compound	method	remark	result
Ir3Ge7(110) [Im-3m] on a BeSe(110) [F-43m] substrate	r2SCAN+rVV10 with HSE06 band edges	this method failed a lab check: a barrier's change between two metals on one substrate	Schottky barrier Φn 1.77 eV; Schottky barrier Φp 1.57 eV
KBr(110) with a Bi(0001) overlayer	r2SCAN+rVV10 with HSE06 band edges	-	Schottky barrier Φn 2.68 eV
Zr on ZnS(110)	r2SCAN with HSE06 band edges	this method failed a lab check: a barrier's change between two contacts on one III–V crystal; this method failed a lab check: a barrier's change between two nitrides or other such compounds on Si or Ge	Schottky barrier Φn 0.867 eV; Schottky barrier Φp 2.49 eV
monolayer SnS2 on a Ti(10-10) electrode	r2SCAN+rVV10 with HSE06 band edges	the sheet didn't stay whole; this method failed a lab check: a barrier's change between two contacts, against spectra	Schottky barrier Φn 0.0165 eV; Schottky barrier Φp 2.45 eV